Calculated properties

Within GGA-PBEsol, AuCu2PSe4 (I-42m) (remark: without LO-TO splitting) is found to have a highest phonon wavenumber at q = 0 (without LO–TO splitting) of 347 cm⁻¹. the ruthenium platinum oxide RuPtO4 (Cmmm) (-2.4% biaxial strain parallel to (001)) was studied in HISS (remark: doubtful: the run may have ended in a false, metastable or unconverged electronic or spin state), where its calculated E_gap equals 0.49 eV. BaSrZnAg (F-43m) was studied in HISS, where its K0 equals 23 GPa. Within HSE, Ag2CaSiSe2S2 (C2) is found to have an E_f of -0.86 eV per atom. LiNaTeO4 (I-4) (uniaxial [110] strain of +0.8%) was studied in PBEsol+D3(BJ), where its total energy per atom referenced to zero strain equals 0.064 meV/atom and its uniaxial stress (tension positive) equals 0.150 GPa. CdGePAs (R3m) was studied in HSE (remark: doubtful: it includes the strain energy of another functional's geometry), where its E_f equals -0.05 eV per atom. Ga4HgP4Se (R3m) was studied in GGA-PBEsol, where its elastic Debye temperature θD equals 330.1 K. the lithium ruthenium fluoride LiRuF6 (P312) was studied in MACE-MPA-0 (machine-learned potential), where its lowest optical phonon frequency at Γ (imaginary shown as negative) equals 101.8 cm⁻¹.